Within HSE06 on r2SCAN geometries, an In atom (bonded to 6 O at 2.06 to 2.57 Å) in amorphous indium gallium zinc oxide with an atomic ratio of In:Ga:Zn = 4:2:3 (quenched structure 5, no defects) (remark: such values missed their lab check, which had only other elements; a learned potential made the glass) is found to have a nuclear quadrupole interaction constant C_Q(¹¹⁵In) of -200 MHz.
Within LAK on r2SCAN geometries, an In atom (bonded to 4 O and 2 H; to 5 O without the defect; 1.88 Å from the defect) at an O vacancy holding two H (charge 0; as two H on metals; the missing O was bonded to 4 In; nearest metals In at 2.1 Å, In at 2.2 Å, In at 2.3 Å, In at 2.3 Å and In at 3.4 Å) in amorphous In-Ga-Zn oxide (In:Ga:Zn = 10:1:1) (remark: such values missed their lab check, which had only other elements; a learned potential made the glass) is found to have a nuclear quadrupole interaction constant C_Q(¹¹⁵In) of -132 MHz.